formula & symmetry & case & theory & result \\
\hline
Sn2GeSe3 & P3m1 & (11-20) surface, 4.1 Å film & HSE06 & average nearest-neighbor distance ⟨d_NN⟩ 2.666 Å; distance between the top and bottom atomic planes of the slab 2.225 Å; shortest interatomic contact 2.579 Å \\
Mo1 Nb2 Zr1 & P4/mmm & (110) surface, 4.6 Å film & r2SCAN & average nearest-neighbor distance ⟨d_NN⟩ 2.632 Å; distance between the top and bottom atomic planes of the slab 2.224 Å; shortest interatomic contact 2.546 Å \\
Ba2 Cu3 O5 & Immm & (010) surface, 3.9 Å film & r2SCAN & average nearest-neighbor distance ⟨d_NN⟩ 2.011 Å; distance between the top and bottom atomic planes of the slab 5.519 Å; shortest interatomic contact 1.822 Å \\
ZnPS3 & R-3 & sheet, 2 layers & HSE06+D3 & average nearest-neighbor distance ⟨d_NN⟩ 2.126 Å; thickness between the outermost atoms 9.822 Å; mean layer spacing 6.619 Å \\
Mg3 Ru2 Y4 & P2/m & (110) surface, 10.2 Å film & r2SCAN & average nearest-neighbor distance ⟨d_NN⟩ 2.705 Å; distance between the top and bottom atomic planes of the slab 9.393 Å; shortest interatomic contact 2.438 Å \\
As1 Ir1 Te1 & Pmn2₁ & (100) surface, 5.9 Å film & r2SCAN & average nearest-neighbor distance ⟨d_NN⟩ 2.445 Å; distance between the top and bottom atomic planes of the slab 4.391 Å; shortest interatomic contact 2.342 Å \\
P1 Sb1 Sn1 Zn1 & Cc & (010) surface, 12.7 Å film & HSE06 & average nearest-neighbor distance ⟨d_NN⟩ 2.487 Å; distance between the top and bottom atomic planes of the slab 11.22 Å; shortest interatomic contact 2.349 Å \\
Ac1 N4 V1 Zn2 & I4̄2m & (100) surface, 13.4 Å film & HSE06 & average nearest-neighbor distance ⟨d_NN⟩ 1.950 Å; distance between the top and bottom atomic planes of the slab 12.67 Å; shortest interatomic contact 1.772 Å \\
NaCl-type neptunium monotelluride & - & (110) surface, 4.3 Å film & PBEsol & average nearest-neighbor distance ⟨d_NN⟩ 3.028 Å; distance between the top and bottom atomic planes of the slab 3.125 Å; shortest interatomic contact 3.028 Å \\
Ca2 N3 P1 & Cmce & (001) surface, 16.8 Å film & HSE06 & average nearest-neighbor distance ⟨d_NN⟩ 1.884 Å; distance between the top and bottom atomic planes of the slab 15.70 Å; shortest interatomic contact 1.592 Å \\
Co3 Ni2 Rh1 & P3m1 & (112̄0) surface, 6.3 Å film & PBEsol & average nearest-neighbor distance ⟨d_NN⟩ 2.387 Å; distance between the top and bottom atomic planes of the slab 5.221 Å; shortest interatomic contact 2.333 Å \\
Ag3 La4 Pd1 & P4/mmm & (110) surface, 7.9 Å film & r2SCAN & average nearest-neighbor distance ⟨d_NN⟩ 3.132 Å; distance between the top and bottom atomic planes of the slab 5.451 Å; shortest interatomic contact 2.921 Å \\
Hf2ZrSiC4 & P3m1 & (11-20) surface, 8.7 Å film & HSE06 & average nearest-neighbor distance ⟨d_NN⟩ 2.015 Å; distance between the top and bottom atomic planes of the slab 7.238 Å; shortest interatomic contact 1.784 Å \\
Al1 In2 Sb3 & Cm & (010) surface, 11.5 Å film & PBEsol & average nearest-neighbor distance ⟨d_NN⟩ 2.891 Å; distance between the top and bottom atomic planes of the slab 9.503 Å; shortest interatomic contact 2.782 Å \\
In1 Na5 S4 & P2₁/m & (100) surface, 13.4 Å film & HSE06 & average nearest-neighbor distance ⟨d_NN⟩ 2.605 Å; distance between the top and bottom atomic planes of the slab 11.75 Å; shortest interatomic contact 2.420 Å \\
NiCuTe & F-43m & (110) surface, 10.2 Å film & PBEsol & average nearest-neighbor distance ⟨d_NN⟩ 2.444 Å; distance between the top and bottom atomic planes of the slab 8.738 Å; shortest interatomic contact 2.376 Å \\
NbPt3Al2 & P4/mmm & (110) surface, 8.0 Å film & r2SCAN & average nearest-neighbor distance ⟨d_NN⟩ 2.583 Å; distance between the top and bottom atomic planes of the slab 6.464 Å; shortest interatomic contact 2.454 Å \\
Co4 Ge6 Ti1 & I4̄2m & (100) surface, 9.1 Å film & r2SCAN & average nearest-neighbor distance ⟨d_NN⟩ 2.336 Å; distance between the top and bottom atomic planes of the slab 8.356 Å; shortest interatomic contact 2.239 Å \\
Cu2AsCl & P3m1 & (11-20) surface, 10.0 Å film & r2SCAN & average nearest-neighbor distance ⟨d_NN⟩ 2.284 Å; distance between the top and bottom atomic planes of the slab 10.72 Å; shortest interatomic contact 2.153 Å \\
Rh2 Ta1 & - & thin film exposing the (001) face, about 12 Å thick, with Ni for the outermost Rh & PBEsol & average nearest-neighbor distance ⟨d_NN⟩ 2.531 Å; thickness between the outermost atoms 10.55 Å; minimum distance d_min from a substitution site to any atom in the rest of the slab 2.391 Å \\
Ir2 Ni1 & Immm & (110) surface, 13.0 Å film & r2SCAN & average nearest-neighbor distance ⟨d_NN⟩ 2.592 Å; distance between the top and bottom atomic planes of the slab 10.87 Å; shortest interatomic contact 2.568 Å \\
Mn2PAs & Pmn21 & (010) surface, 10.6 Å film & PBEsol & average nearest-neighbor distance ⟨d_NN⟩ 2.312 Å; distance between the top and bottom atomic planes of the slab 10.18 Å; shortest interatomic contact 2.245 Å \\
Cu1 Ni1 & I4₁/amd & (001) surface, 5.2 Å film & PBEsol & average nearest-neighbor distance ⟨d_NN⟩ 2.442 Å; distance between the top and bottom atomic planes of the slab 3.505 Å; shortest interatomic contact 2.421 Å \\
Co2PtNi2 & R-3m & (10-11) surface, 4.4 Å film & r2SCAN & average nearest-neighbor distance ⟨d_NN⟩ 2.378 Å; distance between the top and bottom atomic planes of the slab 3.975 Å; shortest interatomic contact 2.314 Å \\
As1 Fr1 Se3 & P2₁ & (100) surface, 19.8 Å film & r2SCAN & average nearest-neighbor distance ⟨d_NN⟩ 2.590 Å; distance between the top and bottom atomic planes of the slab 19.09 Å; shortest interatomic contact 2.241 Å \\
In2 Mo1 O8 Te1 & Cmmm & (010) surface, 10.4 Å film & r2SCAN & average nearest-neighbor distance ⟨d_NN⟩ 1.986 Å; distance between the top and bottom atomic planes of the slab 9.274 Å; shortest interatomic contact 1.859 Å \\
SnZn2Sb2 & I4cm & (100) surface, 8.3 Å film & PBEsol & average nearest-neighbor distance ⟨d_NN⟩ 2.658 Å; distance between the top and bottom atomic planes of the slab 7.486 Å; shortest interatomic contact 2.582 Å \\
ordered Hf₀.₂Ti₀.₈N & I4/mmm & (110) surface, 8.6 Å film & r2SCAN & average nearest-neighbor distance ⟨d_NN⟩ 2.047 Å; distance between the top and bottom atomic planes of the slab 6.721 Å; shortest interatomic contact 1.955 Å \\
Au2 Ca1 Ga1 Ge1 & P4/nmm & (100) surface, 6.4 Å film & r2SCAN & average nearest-neighbor distance ⟨d_NN⟩ 2.667 Å; distance between the top and bottom atomic planes of the slab 4.837 Å; shortest interatomic contact 2.504 Å \\
Al1 Pt2 Si1 Zn4 & P6̄m2 & (112̄0) surface, 6.3 Å film & r2SCAN & average nearest-neighbor distance ⟨d_NN⟩ 2.496 Å; distance between the top and bottom atomic planes of the slab 4.366 Å; shortest interatomic contact 2.306 Å \\
Mo1 Ni5 & P6̄2m & (101̄0) surface, 3.8 Å film & r2SCAN & average nearest-neighbor distance ⟨d_NN⟩ 2.462 Å; distance between the top and bottom atomic planes of the slab 2.531 Å; shortest interatomic contact 2.453 Å \\
N2 Nb1 Sc1 & P6₃/mmc & (112̄0) surface, 6.1 Å film & r2SCAN & average nearest-neighbor distance ⟨d_NN⟩ 2.070 Å; distance between the top and bottom atomic planes of the slab 4.571 Å; shortest interatomic contact 1.952 Å \\